Simulation summary

Calculations on the reaction S-H* + WF6 → S-WF5* + HF (first ligand exchange) on Ge(100)-(2×1) with 0.5 ML SH and 0.5 ML H, one of each per dimer, every SH on the same side of the dimer row (lateral cell area of 1.28 nm²) with transition-state theory on rev-vdW-DF2//r2SCAN+rVV10 (remark: r2SCAN+rVV10 missed its lab check on barriers) yield a lg(k/s⁻¹), adsorbed state → TS, at 300 °C of 2.4 and a lg(k/s⁻¹), adsorbed state → TS, at 400 °C of 3.6. Calculations on the etch step (*N)2(*NH)SiF + HF(g) + NH3(g) → (*N)(*NH)SiF2 + *NH + NH3(g) (HF breaking the Si-N back bond (to *N), with NH3 as the proton's relay) on amorphous Si3N4 with 4.3 F and 4.3 NH per nm² (at the Si that starts bonded to F at 1.59, N at 1.69, N at 1.80 and N at 1.84 Å, whose 1.84 Å bond breaks, 1.16 nm² cell) with transition-state theory on HSE06-D3(BJ)//r2SCAN+rVV10 (remark: r2SCAN+rVV10 missed its lab check on barriers; its edge-sharing tetrahedra may be unusually reactive; one patch of a glass that a learned potential made; one site of one small amorphous model; the surface is metastable, as it has a lower form) yield a log₁₀[k(25 °C)/s⁻¹] for reaction from the adsorbed complex of 4.5, a log₁₀[k(250 °C)/s⁻¹] for reaction from the adsorbed complex of 7.9 and a log₁₀[k(600 °C)/s⁻¹] for reaction from the adsorbed complex of 9.7. Calculations on the ligand transfer Cl* + Sn(acac)2 → acac* + SnCl(acac), which hands acac to a top La atom (originally bonded to 8 Cl) on LaCl3 surface with (10-10) orientation (A = 1.96 nm² per surface cell) with transition-state theory on HSE06-D3(BJ)//r2SCAN+rVV10 (remark: r2SCAN+rVV10 missed its lab check on barriers; the products lie above the transition state) yield a decadic logarithm of the reaction rate constant in s⁻¹ for an intermediate passing over the barrier at 150 °C of 9.1, a decadic logarithm of the reaction rate constant in s⁻¹ for an intermediate passing over the barrier at 250 °C of 9.7 and a decadic logarithm of the reaction rate constant in s⁻¹ for an intermediate passing over the barrier at 350 °C of 10.2. Calculations on the etch step (*O)2Si(OH)2 + HF(g) + MeOH(g) → (*O)2SiF(OH) + CH3OH(g) + H2O(g) (HF replacing OH, with MeOH as the proton's relay) on hydroxylated α-quartz SiO2(0001) surface with a geminal silanol density of 9.7 OH/nm² (A = 1.44 nm² per surface cell) with transition-state theory on ωB97M-V//r2SCAN+rVV10 (remark: r2SCAN+rVV10 missed its lab check on barriers; the products lie above the transition state) yield a log10 of the rate coefficient in s⁻¹ for crossing the activation barrier from the adsorbed state, 25 °C of 1.3, a log10 of the rate coefficient in s⁻¹ for crossing the activation barrier from the adsorbed state, 250 °C of 6.0 and a log10 of the rate coefficient in s⁻¹ for crossing the activation barrier from the adsorbed state, 600 °C of 8.6. With transition-state theory on r2SCAN+rVV10, we obtain for the ligand transfer F* + AlCl2(CH3) → Cl* + AlFCl(CH3), which hands Cl to a top Sn atom (originally bonded to 5 O and 1 F) on fluorinated rutile SnO2(110), with 9.3 F per nm² (1.29 nm² cell) (remark: this method missed its lab check on barriers; a lower path may exist; sensitive to the slab's thickness; the products lie above the transition state) a log10 of the rate coefficient in s⁻¹ for crossing the activation barrier from the adsorbed state, 150 °C of 9.7, a log10 of the rate coefficient in s⁻¹ for crossing the activation barrier from the adsorbed state, 250 °C of 10.2 and a log10 of the rate coefficient in s⁻¹ for crossing the activation barrier from the adsorbed state, 350 °C of 10.5. Calculations on the reaction AlCl3(g) + H* → AlCl2* + HCl(g) (exchange with a surface group; the molecule's Cl atom bonds to the surface group's H atom, and the rest of the molecule stays on the surface) at a surface N adatom on H-passivated InN(0001) (2×2) surface with N adatoms (lateral cell area of 1.30 nm²) with transition-state theory on rev-vdW-DF2//r2SCAN+rVV10 (remark: not checked against measurements; a lower path may exist; the products lie above the transition state; the saddle may be that of another motion) yield a lg(k/s⁻¹), adsorbed state → TS, at 400 °C of -7.1, a lg(k/s⁻¹), adsorbed state → TS, at 550 °C of -3.2 and a lg(k/s⁻¹), adsorbed state → TS, at 700 °C of -0.6. With transition-state theory on r2SCAN+rVV10, we obtain for the reaction O-H* + Mg(EtCp)2 → O-Mg(EtCp)* + EtCpH (first ligand exchange) on (0001) surface of α-Al2O3, hydroxylated with 15.3 bridging OH per nm² (lateral cell size 1.37 nm²) (remark: this method missed its lab check on barriers) a log10(kf/s⁻¹) at 100 °C starting from the adsorbed pre-reaction complex of 2.1, a log10(kf/s⁻¹) at 200 °C starting from the adsorbed pre-reaction complex of 4.4, a log10(kf/s⁻¹) at 300 °C starting from the adsorbed pre-reaction complex of 5.9 and a log10(kf/s⁻¹) at 400 °C starting from the adsorbed pre-reaction complex of 7.0. Calculations on the reaction Te(C2H5)2(g) → TeC2H5* + C2H5* (dissociative adsorption; TeC2H5 goes to the Ga atom and C2H5 to the P atom) at two bonded surface atoms (bare Ga and bare P) on clean GaP(110) slab (lateral cell size 1.25 nm²) with transition-state theory on RPBE//r2SCAN+rVV10 (remark: r2SCAN+rVV10 missed its lab check on barriers) yield a log10(kf/s⁻¹) at 400 °C starting from the adsorbed pre-reaction complex of 1.0, a log10(kf/s⁻¹) at 550 °C starting from the adsorbed pre-reaction complex of 3.4 and a log10(kf/s⁻¹) at 700 °C starting from the adsorbed pre-reaction complex of 5.0. With transition-state theory on HSE06-D3(BJ)//r2SCAN+rVV10, we obtain for the ligand transfer F* + SiHCl(CH3)2 → Cl* + SiHF(CH3)2, which hands Cl to a top In atom (originally bonded to 3 O and 3 F) on fluorinated (111)-oriented slab of bixbyite In2O3 with 3.4 × 10¹⁴ fluorine atoms per cm² (A = 1.78 nm² per surface cell) (remark: r2SCAN+rVV10 missed its lab check on barriers; the reagent may bind far more strongly at the surface's O) a log10 of the rate coefficient in s⁻¹ for crossing the activation barrier from the adsorbed state, 150 °C of 2.9, a log10 of the rate coefficient in s⁻¹ for crossing the activation barrier from the adsorbed state, 250 °C of 4.6 and a log10 of the rate coefficient in s⁻¹ for crossing the activation barrier from the adsorbed state, 350 °C of 5.8. Calculations on the reaction OH* + H2O2 → OOH* + H2O (surface group's replacement) on monoclinic HfO2(-111) bearing 2.3 terminal OH and 2.3 bridging OH per nm² (hydroxylated) (lateral cell size 1.31 nm²) with transition-state theory on rev-vdW-DF2//r2SCAN+rVV10 (remark: not checked against measurements; the barrier may be largely the molecule's release from another site; the products lie above the transition state; the reference surface relaxed to a lower form; the surface rearranged as it relaxed) yield a log10(kf/s⁻¹) at 100 °C starting from the adsorbed pre-reaction complex of 8.9, a log10(kf/s⁻¹) at 200 °C starting from the adsorbed pre-reaction complex of 9.8, a log10(kf/s⁻¹) at 300 °C starting from the adsorbed pre-reaction complex of 10.3 and a log10(kf/s⁻¹) at 400 °C starting from the adsorbed pre-reaction complex of 10.7. With transition-state theory on HSE06-D3(BJ)//r2SCAN+rVV10, we obtain for the reaction OH* + H* → H2O(g) (recombinative desorption) at two neighbouring top atoms (Al-OH and Al-H) on H/AlN(0001), with the reaction site excluded from the H coverage (0.75 ML H coverage, 1.00 nm² surface cell) (remark: r2SCAN+rVV10 missed its lab check on barriers; a higher saddle may lie on the way; the products lie above the transition state) a common logarithm of the reaction rate constant over the barrier (s⁻¹) at T = 1100 °C of 4.7, a common logarithm of the reaction rate constant over the barrier (s⁻¹) at T = 1350 °C of 5.9 and a common logarithm of the reaction rate constant over the barrier (s⁻¹) at T = 1600 °C of 6.9. Calculations on the etch step (*Ge)(*GeH)(*Si)Si(OH) + H2O(g) + H2O(g) → (*Ge)(*Si)Si(OH)2 + *GeH2 + H2O(g) (H2O breaking the Si-Ge dimer bond, with a second H2O as the proton's relay) on dimerized Si0.5Ge0.5(100)-(2×1) with all dimer atoms singly capped by hydrogen (reactant geometry at Si: r(Si–O) = 1.66, r(Si–Si) = 2.36, r(Si–Ge) = 2.40 and 2.46 Å, scissile bond 2.46 Å, A_cell = 1.22 nm²) with transition-state theory on HSE06-D3(BJ)//r2SCAN+rVV10 (remark: r2SCAN+rVV10 missed its lab check on barriers; one random arrangement of the alloy; the saddle may be that of another motion) yield a log₁₀[k(25 °C)/s⁻¹] for reaction from the adsorbed complex of -4.9, a log₁₀[k(250 °C)/s⁻¹] for reaction from the adsorbed complex of 2.0 and a log₁₀[k(600 °C)/s⁻¹] for reaction from the adsorbed complex of 5.6. Calculations on the reaction SiCl4 → SiCl3* + Cl* (dissociative adsorption) on unpassivated Ta(110) surface (lateral cell area of 1.23 nm²) with transition-state theory on r2SCAN+rVV10 (remark: this method missed its lab check on barriers) yield a lg(k/s⁻¹), adsorbed state → TS, at 100 °C of 11.0, a lg(k/s⁻¹), adsorbed state → TS, at 200 °C of 11.3, a lg(k/s⁻¹), adsorbed state → TS, at 300 °C of 11.5 and a lg(k/s⁻¹), adsorbed state → TS, at 400 °C of 11.7. Calculations on the reaction O-H* + Zr(OMe)4 → O-Zr(OMe)3* + MeOH (first ligand exchange) on hydroxylated monoclinic-phase ZrO2(-111) at 4.5 bridging OH per nm² (lateral cell size 1.33 nm²) with transition-state theory on RPBE//r2SCAN+rVV10 (remark: r2SCAN+rVV10 missed its lab check on barriers) yield a log10(kf/s⁻¹) at 100 °C starting from the adsorbed pre-reaction complex of 7.7, a log10(kf/s⁻¹) at 200 °C starting from the adsorbed pre-reaction complex of 8.6, a log10(kf/s⁻¹) at 300 °C starting from the adsorbed pre-reaction complex of 9.1 and a log10(kf/s⁻¹) at 400 °C starting from the adsorbed pre-reaction complex of 9.5. Calculations on the reaction B(C2H5)3(g) → B(C2H5)2* + C2H5* (dissociative adsorption; B(C2H5)2 goes to the Ga adatom and C2H5 to the Ga rest atom) at an adatom and the nearest rest atom (bare Ga and bare Ga) on bare GaN(0001)-2×2 surface with Ga adatoms (lateral cell area of 1.05 nm²) with transition-state theory on r2SCAN+rVV10 (remark: this method missed its lab check on barriers) yield a lg(k/s⁻¹), adsorbed state → TS, at 700 °C of 9.7, a lg(k/s⁻¹), adsorbed state → TS, at 900 °C of 10.3 and a lg(k/s⁻¹), adsorbed state → TS, at 1100 °C of 10.8. Calculations on the reaction CH3* + H* → CH4(g) (recombinative desorption) at two bonded surface atoms (In-CH3 and Sb-H) on otherwise bare InSb(110) (lateral cell area of 1.80 nm²) with transition-state theory on ωB97M-V//r2SCAN+rVV10 (remark: r2SCAN+rVV10 missed its lab check on barriers) yield a common logarithm of the reaction rate constant over the barrier (s⁻¹) at T = 300 °C of -1.3, a common logarithm of the reaction rate constant over the barrier (s⁻¹) at T = 400 °C of 0.8 and a common logarithm of the reaction rate constant over the barrier (s⁻¹) at T = 500 °C of 2.4. Calculations on the etch step (*Si)2SiBr2 → the surface without it + SiBr2(g) (SiBr2 leaving; once the site has reacted with 1 Br2) on Si(100)(2×1)-Br, one Br atop each dimer atom (A = 1.18 nm² per surface cell) with transition-state theory on rev-vdW-DF2//r2SCAN+rVV10 (remark: r2SCAN+rVV10 missed its lab check on barriers; includes the strain of a crowded layer; one ligand starts as a bridge to another atom; other bonds change too) yield a log10(k [s⁻¹]) of the activated step at 25 °C of -2.8, a log10(k [s⁻¹]) of the activated step at 250 °C of 4.0 and a log10(k [s⁻¹]) of the activated step at 600 °C of 7.6.